Computed values

According to PBEsol, GaB$_{2}$N$_{2}$P in P3m1 has an energy of formation of -0.37 eV/atom.
According to PBE+U, Ho$_{2}$Mn$_{2}$O$_{7}$ pyrochlore has a volume of 11.3 Å³/atom.
At the MACE-MPA-0 (machine-learned potential) level, IrCo in R$\bar{3}$m ((0001)-plane biaxial strain: +1%) shows an energy relative to the unstrained cell of 5.465 meV/atom and a mean in-plane stress, positive in tension of 6.552 GPa.
At the LDA level, PbGe$_{3}$ in P3m1 shows a bulk modulus of 57 GPa.